DFT results

[DFT-PBE] AlB2-type titanium diboride (P6/mmm, No. 191): DOS within ~0.2 eV of EF = 0.127 states/eV per atom
[DFT-PBEsol] ordered Pt2Ge0.5Si0.5 (C2/m, No. 12), P = 6 GPa: DOS within ~0.2 eV of EF = 0.245 states/eV per atom
[PBE+D3(BJ)] TiTaSnS6 (P3m1, No. 156), P = 4 GPa: DOS within ~0.2 eV of EF = 0.260 states/eV per atom
[AM05] 2H-metallic silver, (0001) plane strained biaxially by +0.75%: DOS within ~0.2 eV of EF = 0.296 states/eV per atom, average band velocity magnitude at EF = 13.02 10⁵ m/s
[vdW-DF-C09] RuCoNiSi6 (P3m1, No. 156), uniaxial strain ε = -2.25% along [0001]: DOS within ~0.2 eV of EF = 0.366 states/eV per atom
[DFT-PBEsol] WMoN2 (P3m1): DOS within ~0.2 eV of EF = 0.338 states/eV per atom
[DFT-PBE] ZrNb7 (P2/m, No. 10), ε_biax = -2.25% in the (100) plane, all other strains zero: DOS within ~0.2 eV of EF = 1.461 states/eV per atom
[DFT-r2SCAN] W4FeNiB4 (C2/m, No. 12): DOS within ~0.2 eV of EF = 0.361 states/eV per atom